DFT results

* Mo(110) with 0.9×10¹⁴ I/cm² on its terrace, etch step *MoI2 + *I → MoI3(g) (the Mo is an adatom, and takes I from the terrace), 1.12 nm² cell: r2SCAN+rVV10 r(Mo-I) at the TS, bond formed 3.82 Å, r‡(Mo-I), shorter of two cleaved bonds 2.83 Å, Mo-I distance at the transition state, a bond that the reaction breaks, longer of two 3.82 Å, lower bound on the barrier's imaginary frequency along the reaction coordinate at the transition state 38 cm⁻¹